Calculated properties

formula  symmetry  case  method  result  measured
orthorhombic perovskite strontium zirconate  #62  +2% biaxial strain in the (100) plane  HSE  a-axis lattice constant 5.740 Å; unit cell dimension b 8.355 Å; cell length c 5.894 Å; volumetric mass density 5.330 g/cc; average distance from each atom to its closest neighbor 2.197 Å; min. Sr–1NN distance 2.571 Å  SrZrO3 (perovskite, Pnma): a = 4.101 Å (on the paper's own axes); unstrained SrZrO3 (Pnma): density 5.45 g/cm³
In₃As₂Sb  #71  -  r²SCAN  a-axis lattice constant 4.032 Å; unit cell dimension b 5.851 Å; cell length c 12.58 Å; volumetric mass density 6.892 g/cc; average distance from each atom to its closest neighbor 2.823 Å; min. As–1NN distance 2.782 Å  -
CrRh₂Te₄  #12  -  GGA-PBEsol  a-axis lattice constant 12.78 Å; unit cell dimension b 4.016 Å; cell length c 6.971 Å; volumetric mass density 8.399 g/cc; average distance from each atom to its closest neighbor 2.656 Å; lattice angle β of the conventional cell 121.9 degrees  -
Hf₃FeRh₂  #123  -  GGA-PBEsol  a-axis lattice constant 3.111 Å; cell length c 10.01 Å; volumetric mass density 13.66 g/cc; average distance from each atom to its closest neighbor 2.744 Å  -